Simulation summary

compound  space group  system  functional  remark  result
NiSi64  P-43m  (100) surface, ending in 8 Si over NiSi8, from the bulk band edges  HSE06  -  electron affinity (EA) 4.01 eV
AgAsTeO6  P-31c  Fe on Te's site  r²SCAN with HSE06 band edges  further charges may be stable  no. of unpaired electrons for defect charge -1 3
Al1 Ge1 S3 Tl1  P2_1/m  V_S center, site 2e at 0.64 0.25 0.4  r²SCAN with HSE06 band edges  further charges may be stable  free-to-bound emission linewidth at 300 K (electron capture in charge state +1) 0.30 eV
CaGa2As2  R-3m  (10-11) surface, ending in Ga over As  r²SCAN  -  bulk CBM minus lowest unoccupied surface-state energy 0.25 eV; average surface stress (fxx + fyy)/2 (positive in tension) 1.7 N/m
Mg0.5Pd0.5F2  P4_2/mnm  statistically disordered mixed crystal  r²SCAN  -  mean atomic volume 12.5 Å³/atom
InAlO3  P63/mmc  Mg on Al's site, in the growth that favours it most  r²SCAN with HSE06 band edges  further charges may be stable  defect formation energy of the +1 charge state for EF at the valence band edge 2.17 eV; defect formation energy of the 0 charge state for EF at the valence band edge 1.34 eV; defect formation energy of the -1 charge state for EF at the valence band edge 2.75 eV
ScTi5N4  C2/m  (11-2) surface, ending in ScTi5N4 over ScTi5N4  r²SCAN  -  outward relaxation of surface Sc atoms relative to the slab center 0.03 Å
Mg2 Mn1 S8 Ti3(01-12)  R-3m  terminated by a half-occupied layer of Mg over Ti2S4  r²SCAN  -  electron work function 4.62 eV
barium disulfide  C2/c  V_Ba⁰ center, Ba-rich  r²SCAN+rVV10  -  change in total magnetic moment 0.0 μB
Er2MgSe4  Fd-3m  interstitial Er  DD-RSH-CAM  further charges may be stable; 4f levels left out  triple donor level (2+/3+) above Ev 1.98 eV; triple donor level (2+/3+) below Ec 0.65 eV; double donor level (1+/2+) above Ev 2.32 eV; double donor level (1+/2+) below Ec 0.31 eV; donor level (0/1+) above Ev 2.60 eV; donor level (0/1+) below Ec 0.03 eV
magnesium germanium phosphide  I-42d  V_Ge center  r²SCAN with HSE06 band edges  further charges may be stable  free-to-bound emission linewidth at 300 K (electron capture in charge state +1) 0.40 eV
wurtzite ZnO  P63mc  S on O's site  PBE0  the host may rearrange around S_O(+2)  transition level (0/2+) above Ev 0.45 eV